{"formula": "monoclinic HfO2", "case": "(H_i + S_O) complex, on the O site with 3 Hf neighbours at a mean 2.08 Å, net spin 0 μB at charge +1 and 1 μB at charge 0", "xc": "DFT (r2SCAN)", "remark": "one charge is never the lowest (negative U); such values missed their lab check", "Franck–Condon relaxation energy in charge state +1 after a vertical transition from charge state 0 [eV]": 0.77, "Huang-Rhys parameter for charge state +1, from the relaxed geometry of charge state 0": 19, "effective vibrational quantum ħΩ at charge +1 along the generalized coordinate Q between charge states +1 and 0 [meV]": 31, "effective vibrational quantum ħΩ at charge 0 along the generalized coordinate Q between charge states +1 and 0 [meV]": 21}
{"formula": "α-cristobalite SiO2(101) with 4.9 single silanols per nm²", "case": "reaction O-SiH3* + Me2NNH2 → O-SiH2(NHNMe2)* + H2 (co-reactant's ligand exchange; following O-H* + SiH3(NiPr2) → O-SiH3* + HNiPr2; the grafted Si is bonded to one O of the surface), 1.63 nm² cell", "xc": "transition-state theory on HSE06-D3(BJ)//r2SCAN+rVV10 with a ωB97M-V cluster correction", "remark": "r2SCAN+rVV10 missed its lab check on barriers", "common logarithm of the reaction rate in s⁻¹ per open site under 1 Torr of reactant gas at 100 °C": -10.6, "common logarithm of the reaction rate in s⁻¹ per open site under 1 Torr of reactant gas at 200 °C": -8.5, "common logarithm of the reaction rate in s⁻¹ per open site under 1 Torr of reactant gas at 300 °C": -7.2, "common logarithm of the reaction rate in s⁻¹ per open site under 1 Torr of reactant gas at 400 °C": -6.2, "common logarithm of the rate coefficient in s⁻¹ for reaction from the adsorbed state at T = 100 °C": -9.7, "common logarithm of the rate coefficient in s⁻¹ for reaction from the adsorbed state at T = 200 °C": -5.3}
{"formula": "monoclinic CoGe", "sg": "C2/m", "xc": "DFT-PBEsol", "remark": "not checked against measurements", "G/A (ballistic) across (001) [×10¹⁵ S/m²]": 0.442, "G/A (ballistic) across (100) [×10¹⁵ S/m²]": 0.375, "G/A (ballistic) across (010) [×10¹⁵ S/m²]": 0.961, "G/A (ballistic) across (110) [×10¹⁵ S/m²]": 0.925, "G/A (ballistic) across (101) [×10¹⁵ S/m²]": 0.424, "G/A (ballistic) across (011) [×10¹⁵ S/m²]": 0.845}
{"formula": "hydrogenated amorphous silicon carbide (SiC:H) with 42% H (modelled as Si40C44H60)", "case": "reaction Si-CH3 + CH3OH → Si-OCH3 + CH4 of one molecule with one Si-CH3 bond, at one 1.89 Å bond picked as typical, with the attacked Si bonded to 4 C, and the leaving C to 3 H and 1 Si at angles of 111°, 111° and 112° to the bond", "xc": "r2SCAN on r2SCAN+rVV10 geometries", "remark": "the same calculation in r2SCAN+rVV10 missed its lab check on reaction energies; the glass is a bond-switching model", "energy change on reaction (starting from the free gas and the empty glass, by-product lost to the gas phase, negative if energetically favoured) [eV]": -1.09}
{"formula": "Cu-Al compound CuAl2", "sg": "I4/mcm, No. 140", "case": "random distribution of P on the Al sublattice, 6.2 per 100 lattice sites, or 9% of the Al sites", "xc": "DFT-PBEsol", "minimum P–P nearest-neighbor distance [Å]": 2.42, "smallest separation between any phosphorus atom and its nearest copper neighbour [Å]": 2.37, "smallest separation between any phosphorus atom and its nearest aluminum neighbour [Å]": 2.45, "minimum Cu–Cu nearest-neighbor distance [Å]": 2.38, "smallest separation between any copper atom and its nearest aluminum neighbour [Å]": 2.46, "minimum Al–Al nearest-neighbor distance [Å]": 2.62}
{"formula": "•N≡Ga3 dangling bond with an added H, near the interface of Si3N4 on GaN(1-100)", "case": "0.8 Å into the GaN from interface 1", "xc": "hybrid DFT (HSE06)", "remark": "one site in one model; a lower structure may be missing; not checked against measurements", "reaction energy ΔE of passivation by atom exchange with H2 molecules, for a Fermi level in the middle of the GaN band gap (ΔE < 0 if exothermic) [eV]": -2.50}
{"formula": "a single Hf adatom on Rh(111)", "xc": "DFT-PBEsol", "remark": "the same calculation in r2SCAN+rVV10 missed its lab check on barriers", "Ea for hopping along the fast-diffusion direction [eV]": 0.324}
{"formula": "the gas-phase reaction Fe(iPr-amd)3 + H2O → Fe(OH)(iPr-amd)2 + HiPr-amd", "case": "iPr-amd: N,N'-diisopropylacetamidinato", "xc": "transition-state theory on r2SCAN-D4//PBE0-D3(BJ)", "remark": "not checked against measurements; a ground state's spin is unsure; the barrier from the reactants' complex may be much higher", "log10 of the reaction frequency per molecule (s⁻¹) in 100 Pa of co-reactant at 200 °C": 0.1, "log10 of the reaction frequency per molecule (s⁻¹) in 100 Pa of co-reactant at 300 °C": 0.3, "log10 of the reaction frequency per molecule (s⁻¹) in 100 Pa of co-reactant at 400 °C": 0.5}
{"formula": "vacancy-compensated Be-doped Pca2₁ ZrO2, Be on 3.12% of cation sites and vacancies on 1.56% of O sites", "case": "clamped to the polar phase's (111) plane at 0% biaxial strain, in its own lowest orientation, one quasi-random Zr31BeO63 cell", "xc": "r2SCAN+rVV10", "remark": "not checked against measurements", "energy relative to the polar o-phase (Pca2_1) film [meV per formula unit]": 0.0}
{"formula": "GaEt3 adsorbed on Ge(100)-(2×1), with one Cl on each dimer atom", "case": "coverage 0.78 per nm², intact", "xc": "ωB97M-V//r2SCAN+rVV10", "remark": "not checked against measurements; at best metastable, as a reacted form is lower in r2SCAN+rVV10", "adsorption energy (negative if bound) [eV]": -0.58}
{"formula": "amorphous mixed oxide of indium, gallium and zinc in the atomic proportions 1:1:2", "case": "Zn atom (bonded to 4 O; 3.79 Å from the defect) at an O vacancy (charge +2; the missing O was bonded to 1 In and 2 Ga; nearest metals Ga at 1.8 Å, In at 2.4 Å, Ga at 2.7 Å, Ga at 3.2 Å and In at 3.6 Å)", "xc": "LAK on r2SCAN geometries", "remark": "such values missed their lab check; a learned potential made the glass", "C_Q (e²qQ/h) of ⁶⁷Zn [MHz]": 40.1}
{"formula": "single adsorbed W atom on W(110) surface-alloyed with Mo to 25% of the top layer", "xc": "r2SCAN+rVV10", "remark": "not checked against measurements; the added element's arrangement is assumed", "Ea for hopping along the fast-diffusion direction [eV]": 0.952}
{"formula": "oxygen interstitial (O_i) in amorphous In-Ga oxide with In:Ga = 1:1", "case": "at a site where it rests at charge 0 as a peroxide ion, with O bonded to Ga at 1.91 Å, In at 2.38 Å, and O bonded to In at 2.12 Å, In at 2.13 Å", "xc": "hybrid DFT (HSE06)", "remark": "a learned potential made the glass; not checked against measurements, and a related check on crystals missed; the RPA puts such levels lower in energy; one site in one model", "trap depth Ec − Et (0/-2) [eV]": 0.70}
{"formula": "formation of Ir(N(CH3)2)F5 and Al(N(CH3)2)2F from IrF6 and Al(N(CH3)2)3 via gas-phase ligand exchange", "xc": "ωB97M-V//ωB97X-D3(BJ)", "remark": "not checked against measurements; spin-contaminated; strong spin-orbit coupling is left out", "enthalpy of reaction at 298 K [kJ/mol]": -294.5, "Gibbs free energy of reaction at 100 °C and 1 bar [kJ/mol]": -307.9, "Gibbs free energy of reaction at 200 °C and 1 bar [kJ/mol]": -311.5, "Gibbs free energy of reaction at 300 °C and 1 bar [kJ/mol]": -315.2, "Gibbs free energy of reaction at 400 °C and 1 bar [kJ/mol]": -318.9}
{"formula": "low-density amorphous structure of InGaZnO4 at 4.75 grams per cubic centimetre", "case": "O atom (bonded to 2 In and 2 Ga; to 2 In and 1 Ga without the defect; 3.20 Å from the defect) at two interstitial H from a split H2 (charge 0; as one H on metal and a hydroxyl; the metals nearest to either H are In at 1.7 Å, Zn at 2.4 Å, Zn at 2.4 Å, In at 2.8 Å and Zn at 3.4 Å)", "xc": "HSE06 on r2SCAN geometries", "remark": "such values missed their lab check; a learned potential made the glass; the structure isn't a minimum in HSE06", "NQCC C_Q for ¹⁷O [MHz]": 3.03}
{"formula": "SiBr3* → SiBr2* + Br* on the Mo/Si-terminated (110) surface of tetragonal MoSi2", "xc": "RPBE//rev-vdW-DF2", "activation energy from the adsorbed reactant [eV]": 0.11}
{"formula": "ZrSi2 (zirconium silicide)", "sg": "Cmcm, No. 63", "case": "point defect Ni_Zr, rich limits set by the pure elements or spontaneous vacancies, ignoring other compounds", "xc": "PBEsol on r2SCAN geometries", "remark": "not checked against measurements", "Ni impurity formation energy in the Zr-rich limit, referenced to bulk Ni [eV]": 2.88, "Ni impurity formation energy in the Si-rich limit, referenced to bulk Ni [eV]": 0.60}
{"formula": "N-atom adlayer on IrAl(110) (Al/Ir-terminated)", "case": "5.9 N atoms/nm²", "xc": "r2SCAN+rVV10 on rescaled rev-vdW-DF2 geometries", "remark": "the same calculation in rev-vdW-DF2 missed its lab check on pure metals; the layer reconstructs the surface, and other reconstructions may be lower; metastable, as a structure with two adatoms bonded lies lower", "mean adsorption energy per N atom, N taken from gaseous NH3 minus 3/2 H2, negative if exothermic [eV]": 1.31}
{"formula": "V_Si near the interface of SiO2 on polar 4H-SiC surfaces (interface model 3)", "case": "3.2 Å into the 4H-SiC from interface 1, the Si face, (0001), of 4H-SiC against SiO2, at a site bonded to 4 C, Fermi level at the VBM of 4H-SiC, against Si", "xc": "hybrid DFT (HSE06)", "remark": "one site in one model; the defect moves or rebonds away from this site; a broken-symmetry spin state; not checked against measurements", "formation energy of the defect with charge q = 0 [eV]": 7.30}
{"formula": "aniline adsorbed on hydroxylated tetragonal SrTiO3(001), SrO-ended, with 3.3 OH that bridge two Sr and 3.3 lattice OH per nm²", "case": "coverage 0.83 per nm², intact", "xc": "r2SCAN+rVV10", "remark": "the real surface's reconstruction is left out; the surface is metastable, as it has a lower form; a bond of the surface opens", "surface deformation energy [eV]": 0.35, "adsorbate distortion energy [eV]": 0.07, "interaction energy of the deformed adsorbate and surface [eV]": -1.55, "E_ads,nl (nonlocal dispersion part of the adsorption energy) [eV]": -0.48}
{"formula": "a bilayer of SnSSe (S-Sn-Se from the bottom) on SnSe2 in AbC AcB stacking", "case": "sites lettered from the bottom, anions in capitals, strained to a common lattice", "xc": "optB86b-vdW", "remark": "not checked against measurements", "valence-band maximum (VBM) vs. vacuum above the slab [eV]": -5.767, "conduction band edge with respect to the vacuum level above the slab [eV]": -5.336}
{"formula": "aqueous oxidation of the Si-H bond of Si-H at a corner of a ten-atom cage cut from silicon and capped with H, as on a (111) face (a cluster model of silicon) by H2O2 with HCl", "case": "3 further explicit waters, etchant at 1 mol/L, its parts already together, one-step oxidation", "xc": "ωB97M-V/SMD//B3LYP-D4", "remark": "this method missed its lab check", "reactant complex (RC) electronic energy relative to infinitely separated reactants [kJ/mol]": -20.9, "electronic energy of the product complex relative to the isolated reactants [kJ/mol]": -450.2}
{"formula": "zinc-blende ZnS(110), with one H2S for each top Zn, a third of them split into SH and H", "case": "recoil ejection of H2S from the surface, kick along the outward normal to the group H2S as a whole, which has 1 S-Zn bond to the surface and whose S lies 0.76 Å below the highest atom, 1.22 nm² cell at 0 K, one trajectory after a recoil of 0.8605 eV", "xc": "r2SCAN molecular dynamics", "potential energy gained by the system at time 24.99 fs [eV]": 0.19, "potential energy gained by the system at time 53.59 fs [eV]": 0.43, "potential energy gained by the system at time 90.99 fs [eV]": 0.58, "potential energy gained by the system at time 137.19 fs [eV]": 0.60, "potential energy gained by the system at time 194.39 fs [eV]": 0.69}
{"formula": "zinc-blende Si0.5Ge0.5", "sg": "F-43m, No. 216", "case": "vanadium-for-Si substitution, an ordered alloy, charge -1, spin 1, about Td symmetry, nucleus: Ge with 4 Si at 2.39 to 2.40 Å, 6.06 Å from the atom with the most spin, mean of 12 alike", "xc": "PBEsol on HSE06 geometries", "spin density integrated over the atom's Voronoi cell [electrons]": -0.002}
{"formula": "initially bare TiN(100), then modified (N replaced by O: 1.4 per nm²)", "case": "recoil ejection of O from the surface, kick along the outward normal to the O atom, which has 5 O-Ti bonds to the surface and lies 0.14 Å below the highest atom, 0.71 nm² cell at 0 K, one trajectory after a recoil of 8.929 eV", "xc": "r2SCAN molecular dynamics", "potential energy gained by the system at time 55.32 fs [eV]": 7.69, "potential energy gained by the system at time 71.9 fs [eV]": 7.67}
{"formula": "Ni(iPr-amd)2 adsorbed on Ni/Si-terminated NiSi(010) (axes b < a < c)", "case": "iPr-amd: N,N'-diisopropylacetamidinate", "xc": "detailed balance with unit sticking on optB88-vdW//rev-vdW-DF2", "remark": "the same calculation in rev-vdW-DF2 missed its lab check on binding energies; the surface itself rearranges", "log10 of the rate constant for desorption in s⁻¹ at 200 °C": -18.2, "log10 of the rate constant for desorption in s⁻¹ at 300 °C": -11.2, "log10 of the rate constant for desorption in s⁻¹ at 400 °C": -6.3}
{"formula": "the reaction SiHCl3* → SiHCl2* + Cl* on Si-terminated NbSi2(10-12) precovered with 7.8 CH3 per nm²", "case": "1.53 nm² cell", "xc": "harmonic transition-state theory on RPBE//rev-vdW-DF2", "remark": "the barrier may be too high, as the path starts above the reactants' lowest state; the surface itself rearranges; the layer rearranges into a higher form than its reference, and a lower one may exist; may include a further rebuilding of the surface; the barrier may be too low, as DFT didn't follow the whole path", "log10 of the reactive sticking coefficient at 300 °C, neglecting site blocking by the layer": -31.0}
{"formula": "wurtzite GaN", "sg": "P63mc", "case": "Be on Ga's site next to a vacancy of Ga, net spin 3 μB at charge -1 and 2 μB at charge -2, in a metastable form at charge -2", "xc": "HISS", "remark": "the spin is unsure; this method missed its lab check", "trap level Et − Ev (-1/-2) [eV]": 2.19, "trap depth Ec − Et (-1/-2) [eV]": 1.87}
{"formula": "a free-standing (10-10) film of 10 cation layers cut from α (corundum, R-3c) Ga2O3", "case": "indexed on a 5.0 × 5.0 × 13.4 Å cell, with 7 H2O taken up on each face per 67 Å² cell", "xc": "r2SCAN+rVV10", "remark": "not checked against measurements; some molecules are loosely bound and turn easily; sensitive to the arrangement of H", "cation interlayer distance d_7,8, counted from the higher-vacuum-level face [Å]": 1.448, "cation interlayer distance d_8,9, counted from the higher-vacuum-level face [Å]": 1.427, "cation interlayer distance d_9,10, counted from the higher-vacuum-level face [Å]": 1.475}
{"formula": "CH3OH* → CH3O* + H* on Ru(10-15) with 2.4 Me-amd per nm²", "case": "1.69 nm² cell, Me-amd: N,N'-dimethylacetamidinate", "xc": "harmonic transition-state theory on rev-vdW-DF2", "remark": "this method missed its lab check on clean surfaces' barriers", "log10 of the forward rate constant in s⁻¹ at 200 °C": 8.5, "log10 of the forward rate constant in s⁻¹ at 300 °C": 9.3, "log10 of the forward rate constant in s⁻¹ at 400 °C": 9.9, "log10 of the reverse reaction rate per site in s⁻¹ at unit coverages and 300 °C": 3.6}
{"formula": "antipolar orthorhombic Pbca Hf0.25Zr0.75O2 with a gadolinium cation fraction of 12.5% and a compensating oxygen-vacancy concentration of 3.12% of O sites", "case": "stress-free, one quasi-random Zr21Hf7Gd4O62 cell", "xc": "r2SCAN+rVV10", "remark": "not checked against measurements; the polar phase is strongly distorted; a more distorted form of the stress-free polar phase is lower", "total energy relative to the ferroelectric orthorhombic phase (Pca21) [meV per formula unit]": -22.7}
{"formula": "Sn_n (n = 6) on O-precovered Mo(110) (½ ML O in threefold hollows, 2×1 periodicity)", "case": "unreacted with the surface", "xc": "RPBE", "remark": "the same calculation in r2SCAN+rVV10 missed its lab check; a larger cell may hold a lower, longer shape; rests on an intact structure that is metastable against reacting with the surface", "total energy difference, heaped or upright configuration minus flat-lying configuration [eV]": 0.22}